Computed values

Within PBEsol, orthorhombic Ti2SiGeO8 in Immm (+0.5% biaxial strain in the (001) plane) is found to have an average electron effective mass of 0.65 mₑ.

Within optB88-vdW, Sc2GaAlO6 in Cm (+0.75% uniaxial strain along [100]) is found to have an average electron effective mass of 0.61 mₑ.

trigonal Se in P3221 (+6.75% shear strain between [1-100] and [0001]) was studied in r2SCAN+D3(BJ) (remark: doubtful: it relaxed to a cell whose proportions differ from the given one's by over 8%), where its average electron effective mass equals 0.22 mₑ.

orthorhombic Na2GeS3 in Cmc21 (on the lattice of Ag2GeS3) was studied in r²SCAN (remark: doubtful), where its average electron effective mass equals 0.48 mₑ.

Within LDA, tetragonal NBT in P4mm (at 2 GPa) (remark: doubtful) is found to have an average electron effective mass of 0.75 mₑ.

Within r²SCAN, a 2D slab of stannic selenide is found to have an average electron effective mass of 0.33 mₑ.

Within PBE, trigonal HfZrSiO6 in P3m1 is found to have an average electron effective mass of 1.54 mₑ.

Within PBE, orthorhombic Hf2GeSiO8 in Cmm2 is found to have an average electron effective mass of 0.66 mₑ.

Within PBE+D3, hexagonal AlBN2 in P-6m2 (at 0.5 GPa) is found to have an average electron effective mass of 0.76 mₑ.

Within r²SCAN, tetragonal BaZrO2I2 in P4mm is found to have an average electron effective mass of 0.72 mₑ.

Within PBE+D3(BJ), orthorhombic CdSb2 in Pna21 is found to have an average electron effective mass of 0.11 mₑ.

tetragonal strontium monoxide in P4/nmm was studied in PBE, where its average electron effective mass equals 0.39 mₑ. In experiments on SrO (Fm-3m), the electron mass is 0.77 m_e (polaron, Hall mobility).

Within PBEsol, orthorhombic Al3GaSb2As2 in Cmm2 (+3.6% biaxial strain in the (001) plane, other dimensions held) (remark: doubtful: the gap is so narrow that the bands may be inverted) is found to have an average electron effective mass of 0.03 mₑ.

AlB5P6 in Cm (-0.8% uniaxial strain along [100]) was studied in PBE, where its average electron effective mass equals 0.32 mₑ.

Within LDA, trigonal MoWSSe3 in P3m1 (remark: doubtful) is found to have an average electron effective mass of 0.57 mₑ.

Within PBEsol, K4PbTe3 in I4/mcm (on the lattice of Tl4PbTe3) is found to have an average electron effective mass of 0.11 mₑ.

Within vdW-DF-C09, tetragonal Ba2ZrSnO6 in P4/mmm is found to have an average electron effective mass of 0.29 mₑ.

Hf2ZrTiO8 in P2 (+0.8% uniaxial strain along [001]) was studied in PBE, where its average electron effective mass equals 0.98 mₑ.

Within r²SCAN, orthorhombic Ge2CO6 in C222 is found to have an average electron effective mass of 0.48 mₑ.

Within PBEsol, orthorhombic LaLuAl2O6 in Imm2 is found to have an average electron effective mass of 0.84 mₑ.

SiGe3O8 in C2 (+2% uniaxial strain along [010], other dimensions held) was studied in GLLB-SC, where its average electron effective mass equals 0.57 mₑ.

Within vdW-DF2, trigonal Al2ScN3 in P3m1 (+3% uniaxial strain along [1-100]) is found to have an average electron effective mass of 0.79 mₑ.

Within PBE+D3, rocksalt potassium bromide (at 3 GPa) is found to have an average electron effective mass of 0.36 mₑ. As measured, KBr (Fm-3m) at ambient pressure has an electron mass of 0.7 m_e (polaron mass, low temperature, cyclotron resonance).

Within PBE+D3(BJ), trigonal PbCdI4 in P3m1 is found to have an average electron effective mass of 0.51 mₑ.

Within PBE, rhombohedral Mg6ZnO7 in R-3m (+1.6% uniaxial strain along [0001], other dimensions held) is found to have an average electron effective mass of 0.41 mₑ.

Within PBE, tetragonal Sr2HfTiO6 in P4/m (-0.75% biaxial strain in the (001) plane) is found to have an average electron effective mass of 0.69 mₑ.

orthorhombic SnSi2O6 in C222 (on the lattice of GeSi2O6) was studied in PBE, where its average electron effective mass equals 0.62 mₑ.

monoclinic ordered In0.5Ga1.5O3 in Cm (-3% uniaxial strain along [100], other dimensions held) was studied in PBE, where its average electron effective mass equals 0.21 mₑ.

Within PBEsol, trigonal Cu2ScGaO4 in P-3m1 is found to have an average electron effective mass of 0.46 mₑ.

Within PBEsol, B-Nb2O5 in C2/c is found to have an average electron effective mass of 1.14 mₑ. As measured, Nb2O5 (phase not stated) has an electron mass of 3 m_e (density-of-states).

monoclinic ordered Ge0.25Si0.75O2 in C2/m was studied in PBE+D3(BJ), where its average electron effective mass equals 0.44 mₑ.

trigonal InGa3Se2S2 in P3m1 was studied in PBE+D4, where its average electron effective mass equals 0.13 mₑ.